clean W(110), N atom (bonded to 2 C and Hf) of intact adsorbed Hf(NMe2)4, 0.88 nm⁻² coverage by r²SCAN on r²SCAN+rVV10 geometries (remark: at best metastable, as a reacted form is lower; the hole is probably overscreened in this small cell; a charge-transfer final state, so the main line may lie higher) -> N Bader charge (core-hole state, incl. hole charge) -1.19 e, adsorbate's uptake of Bader electrons in response to core ionisation (overstates the charge transfer) 0.71
bare monoclinic HfO2(-111), N atom (in C9H24HfN3; bonded to 2 C and Hf, and to Hf of the surface; one of 2 alike) of the adsorbed product of the step Hf(NEtMe)4 → Hf(NEtMe)3* + NEtMe*, coverage 0.76 per nm² by r²SCAN on r²SCAN+rVV10 geometries (remark: the product may have lower forms) -> ground-state Bader charge of N -1.32 e, N Bader charge (core-hole state, incl. hole charge) -1.22 e, adsorbate's uptake of Bader electrons in response to core ionisation (overstates the charge transfer) 0.23, spread of initial-state N 1s binding-energy shifts over like sites (maximum minus minimum) 0.27 eV
amorphous Al2O3 bearing 7.2 OH groups per square nanometer, N atom (bonded to 2 C and Al; one of 2 alike) of intact adsorbed Al(NMe2)3, 0.90 nm⁻² coverage by r²SCAN on r²SCAN+rVV10 geometries (remark: one small patch, and a learned potential made the glass; the surface is metastable, as it has a lower form; at best metastable, as a reacted form is lower; a bond of the surface opens) -> ground-state Bader charge of N -1.49 e, N Bader charge (core-hole state, incl. hole charge) -1.30 e, adsorbate's uptake of Bader electrons in response to core ionisation (overstates the charge transfer) 0.09, spread of initial-state N 1s binding-energy shifts over like sites (maximum minus minimum) 0.34 eV
wurtzite GaN (P63mc), S on N's site next to a vacancy of N, charge 0, atom: N with 4 Ga at 1.90 to 1.99 Å, 3.4 Å from the defect by r2SCAN meta-GGA -> ground-state Bader charge of N -1.62 e, change in N Bader charge relative to the perfect crystal -0.01 e
β-Si3N4 (P63/m), Mg on Si's site next to interstitial O, charge -2 by r2SCAN meta-GGA -> average net Bader charge of 2 nitrogen atoms at a distance of 3.4 Å from the defect centre -2.31 e, net Bader charge of one silicon atom located 3.6 Å from the centre of the defect 3.08 e, net Bader charge of one silicon atom located 3.8 Å from the centre of the defect 3.08 e, net Bader charge of one nitrogen atom located 3.9 Å from the centre of the defect -2.31 e
BN (F-43m), N on B's site, charge +2 by r2SCAN meta-GGA -> net Bader charge of one nitrogen atom located 0.0 Å from the centre of the defect 0.09 e, average net Bader charge of 4 nitrogen atoms at a distance of 1.5 Å from the defect centre -1.34 e, average net Bader charge of 11 boron atoms at a distance of 2.6 Å from the defect centre 2.20 e
W(110)/m-HfO2(010)/W(110) (+5.6 O/nm²), added N atom (bonded to 2 W at 1.97 to 2.14 Å and 2 Hf at 2.08 to 2.26 Å; 1.7 Å into the monoclinic HfO2(010) from the electrode's outer plane) at interstitial N (1.7 Å into the monoclinic HfO2(010) from the electrode's outer plane) in a stack by r2SCAN meta-GGA (remark: one small model of the interface; atoms move off their sites) -> ground-state Bader charge of N -1.55 e, change in the atom's electron count on creating its core hole, for bands within about 1 eV of the Fermi level -0.01
clean Mo(110), N atom (bonded to 2 C and Si, and to Mo of the surface; one of 2 alike) of intact adsorbed SiMe2(NMe2)2, 0.89 nm⁻² coverage by r²SCAN on r²SCAN+rVV10 geometries (remark: at best metastable, as a reacted form is lower) -> ground-state Bader charge of N -1.49 e, N Bader charge (core-hole state, incl. hole charge) -1.32 e, adsorbate's uptake of Bader electrons in response to core ionisation (overstates the charge transfer) 0.45, spread of initial-state N 1s binding-energy shifts over like sites (maximum minus minimum) 0.08 eV
an extra N atom in amorphous Ru50Ta50, in one cell, at the highest saddle of the easiest endless path, with nearby atoms Ru 2.02, Ta 2.03, Ru 2.06, Ta 2.12, Ta 2.21, Ta 2.57 Å away by r2SCAN meta-GGA (remark: a learned potential made the glass) -> net Bader charge of the nitrogen atom -1.48 e, approximate partial volume of N 6.6 Å³, maximum atomic displacement in the host (occurring for Ru) 0.54 Å
clean Rh(111), N atom (bonded to 2 C and Zr, and to Rh of the surface; one of 3 alike) of intact adsorbed Zr(NMe2)4, 1.01 nm⁻² coverage by r²SCAN on r²SCAN+rVV10 geometries -> ground-state Bader charge of N -1.19 e, N Bader charge (core-hole state, incl. hole charge) -1.18 e, adsorbate's uptake of Bader electrons in response to core ionisation (overstates the charge transfer) 0.67, spread of initial-state N 1s binding-energy shifts over like sites (maximum minus minimum) 0.05 eV
Si2N2O (Cmc21), C on N's site next to P on Si's site, charge 0, atom: N with 1 P at 1.67 Å and 2 Si at 1.74 to 1.77 Å, 1.7 Å from the defect by r2SCAN meta-GGA -> ground-state Bader charge of N -2.24 e, change in N Bader charge relative to the perfect crystal 0.07 e
cassiterite (SnO2), nitrogen-antimony pair (NO–SbSn), charge 0, atom: N with 1 Sb at 1.96 Å and 2 Sn at 2.03 to 2.04 Å, part of the defect by r2SCAN meta-GGA -> ground-state Bader charge of N -1.55 e